First-principles data

* W at the Σ19 (116)[1-10] symmetric tilt grain boundary in bcc Mo, substituting on the most compressed Mo site, one solute atom per 0.61 nm²: r²SCAN (remark: this method missed its lab check) solute segregation energy, referenced to a substitutional site in bulk Mo (negative values favour segregation) 0.11 eV